First-principles data

crystal & case & theory & remark & result \\
\hline
fluorine substituting for oxygen in amorphous indium gallium zinc oxide (In:Ga:Zn = 4:1:1) & at an O site with original In–O bond lengths of 2.07, 2.10 and 2.23 Å & DD-PBE0 & a learned potential made the glass; not checked against measurements; one site in one model & ΔE_rxn of O vacancy filling (½F2 reference, charge 0 → +1, E_F = E_C, negative when favored) -4.47 eV; ΔE_rxn of O vacancy filling (½F2 reference, charge +2 → +1, E_F = E_C, negative when favored) -4.59 eV \\
TiH(NH2)* dissociation into TiH* and NH2* on the N/Ti-terminated TiN(100) surface & - & RPBE//rev-vdW-DF2 & - & activation energy (E_a) relative to the adsorbed reactant state 2.00 eV \\